At the G0W0@ωB97X-D3(BJ)//ωB97X-D3(BJ) level, gaseous As(NH2)3 (name: triaminoarsine) (remark: not checked against measurements) shows a binding energy of the occupied level numbered 10 from the HOMO, degenerate sets counted once of 26.2 eV and a binding energy of the occupied level numbered 11 from the HOMO, degenerate sets counted once of 27.5 eV.